Calculated properties

* Ti2AlC (P6_3/mmc), Fe on the Al site (FeAl): optB86b-vdW on r2SCAN geometries (remark: not checked against measurements) Fe impurity formation energy, referenced to bulk Fe and bulk Al 2.08 eV
* additional tungsten atom in the amorphous HfO2 matrix, charge +1, Fermi level at mid-gap, mean over cells' lowest sites: HSE06 on r2SCAN geometries (remark: not checked against measurements; a learned potential made the glass; an electronic state is unsure; the glass settled further in some cells) solution energy relative to a free tungsten atom -4.09 eV
* V2N (P-31m), Ta on the vanadium site (Ta_{V}), rich limits set by the pure elements or spontaneous vacancies, ignoring other compounds: DFT (r2SCAN) (remark: not checked against measurements) defect formation energy of dissolved Ta, V-rich chemical potentials, bulk Ta reference 0.48 eV, defect formation energy of dissolved Ta, N-rich chemical potentials, bulk Ta reference -1.16 eV
* Ru2Al3 (I4/mmm), K on the Ru site (KRu): RPBE on r2SCAN geometries (remark: not checked against measurements; may not be converged with the cell's size) K impurity formation energy, referenced to bulk K and bulk Ru 6.67 eV
* Ni3Al (Pm-3m), interstitial N atom (N_{i}), most stable site, N next to 6 Ni, N taken from N2 gas: DFT (r2SCAN) (remark: not checked against measurements; run without spin, though r2SCAN would give the crystal moments) energy of solution ΔE_sol (ZPE not included) -0.27 eV, heat of solution with zero-point correction -0.23 eV
* AuAl2 (Fm-3m), Sc on Al's site: PBEsol on r2SCAN geometries (remark: not checked against measurements) Sc impurity formation energy, referenced to bulk Sc and bulk Al -0.11 eV
* TiAlN2 (I4_1/amd), interstitial Pd atom (Pd_{i}), an ordered alloy: optB86b-vdW on r2SCAN geometries (remark: not checked against measurements) dissolution energy of Pd, referenced to bulk Pd 8.80 eV
* ZrB2 (P6/mmm), interstitial C, most stable site, C next to 2 B, C taken from CH4 with release of H2: DFT (r2SCAN) (remark: not checked against measurements) energy of solution ΔE_sol (ZPE not included) 5.83 eV, heat of solution with zero-point correction 5.32 eV
* added iridium atom in amorphous SiO2 with OH/Si = 1/6, charge +1, Fermi level at mid-gap, mean over cells' lowest sites: DFT (r2SCAN) (remark: not checked against measurements; the glass is a bond-switching model; the glass settled further in some cells) dissolution energy relative to bulk Ir 4.77 eV, solution energy relative to a free iridium atom -2.33 eV
* TiSi2 (Cmcm), B bound to the Ti vacancy, B next to 3 Si and 3 Ti, host Si displaced off the lattice sites, including the vacancy's formation, B taken from B2H6 with release of H2, removed Ti referred to the pure element: RPBE on rescaled r2SCAN geometries (remark: not checked against measurements) energy of solution ΔE_sol (ZPE not included) 4.10 eV, dissolution energy with r2SCAN zero-point correction 3.76 eV
* one excess Sn atom in hydrogenated a-Si with 10% H, charge 0, mean over cells' lowest sites: DFT (r2SCAN) (remark: not checked against measurements; a learned potential made the glass; the glass settled further in some cells) dissolution energy relative to bulk Sn 0.25 eV, solution energy relative to a free tin atom -2.88 eV
* Pd2Si (P-62m), W on the Si site (WSi), the lowest of the inequivalent sites: RPBE on r2SCAN geometries (remark: not checked against measurements) W impurity formation energy, referenced to bulk W and bulk Si 3.40 eV
* Mo3Si (Pm-3n), Nb on the Si site (NbSi): RPBE on r2SCAN geometries (remark: not checked against measurements) Nb impurity formation energy, referenced to bulk Nb and bulk Si 2.08 eV
* NiSi2 (Fm-3m), Rh on the Si site (RhSi): RPBE on r2SCAN geometries (remark: not checked against measurements; may not be converged with the cell's size) Rh impurity formation energy, referenced to bulk Rh and bulk Si -0.77 eV
* WN (Pm-3m), Ga on the W site (GaW): RPBE on r2SCAN geometries (remark: not checked against measurements) Ga impurity formation energy, referenced to bulk Ga and bulk W 2.71 eV
* Hf (P6_3/mmc), Rh substitutional (RhHf): DFT (r2SCAN) (remark: not checked against measurements) dissolution energy of Rh, referenced to bulk Rh -0.49 eV
* additional germanium atom in the amorphous Ru50Zr50 matrix, relaxed from the largest voids, mean over sites: PBEsol on r2SCAN geometries (remark: not checked against measurements; a learned potential made the glass) dissolution energy relative to bulk Ge -1.26 eV, insertion energy at the transition state of the easiest hop, with respect to bulk Ge -0.09 eV
* interstitial Ni atom in organosilicate glass (SiCOH) with a single methyl group per Si, charge +1, Fermi level at mid-gap, mean over cells' lowest sites: DD-PBE0 on r2SCAN geometries (remark: not checked against measurements; the glass is a bond-switching model) solution energy relative to a free nickel atom -1.68 eV
* TiTaN2 (I41/amd), Bi on Ti's site, an ordered alloy: DFT (r2SCAN) (remark: not checked against measurements) Bi impurity formation energy, referenced to bulk Bi and bulk Ti 8.97 eV
* ScAl (Pm-3m), Os on the Al site (OsAl): DFT (r2SCAN) (remark: not checked against measurements) Os impurity formation energy, referenced to bulk Os and bulk Al -0.63 eV
* Ti2AlN (P6_3/mmc), interstitial Cl atom (Cl_{i}), most stable site, Cl next to 2 Ti and 3 Al, Cl taken from Cl2 gas: PBEsol on rescaled r2SCAN geometries (remark: not checked against measurements) energy of solution ΔE_sol (ZPE not included) 1.80 eV, dissolution energy with r2SCAN zero-point correction 1.84 eV
* TaB2 (P6/mmm), interstitial Ge atom (Ge_{i}): DFT (r2SCAN) (remark: not checked against measurements; the ideal crystal is unstable in this method; it pushes an atom of B off its site) dissolution energy of Ge, referenced to bulk Ge 9.86 eV
* W2C (P-31m), Ir on the C site (IrC), the lowest of the inequivalent sites: PBEsol on r2SCAN geometries (remark: not checked against measurements) defect formation energy of dissolved Ir, carbon chemical potential from diamond, Ir from its bulk 4.81 eV
* additional tin atom in the amorphous Ta39Al14N47 matrix, relaxed from the largest voids, mean over sites: DFT (r2SCAN) (remark: not checked against measurements; a learned potential made the glass) dissolution energy relative to bulk Sn 2.64 eV